Computed values

## Nb2MoSe6 (space group C2/m, #12)
HSE06+D3(BJ) results
theoretical E_gap: 0.00 eV